First-principles data

Within WC, MoBiF<sub>6</sub>(10-10) [R-3] (t<sub>film</sub> = 4.9 Å) is found to have a conduction band minimum below the vacuum level of 3.84 eV.
The (11-20) surface plane of Li2KAsBr6 [R-3] (13.4 Å thick layer) was studied in PBEsol, where its conduction band minimum below the vacuum level equals 4.01 eV.
Within HSE12, a neutral Cl vacancy (site 3 of 3) in a sheet of Nb3TeCl7 (33-atom cell) (remark: doubtful) is found to have a conduction band minimum below the vacuum level of 4.37 eV.
A neutral Vac<sub>I</sub> center (next to 1 Mg and 2 V) in a sheet of MgVI<sub>4</sub> (supercell size: 36 atoms) was studied in PBEsol, where its conduction band minimum below the vacuum level equals 3.45 eV.